Calculations on NASICON-type RbTi2(PO4)3 with BLYP yield a bulk modulus K of 112 GPa. In the lab, RbTi2(PO4)3 (R-3c) shows a bulk modulus of 104 GPa (R-3c, single crystal, high-pressure single-crystal XRD).

Calculations on paraelectric SbSI in Pnma, no. 62 with HSEsol yield a bulk modulus K of 17 GPa.

Calculations on rock-salt ZrN with MS2 yield a bulk modulus K of 266 GPa. Experimentally, it has a bulk modulus of 248 GPa.

With rVV10, we obtain for L12 FeNi3 in Pm-3m a bulk modulus K of 195 GPa.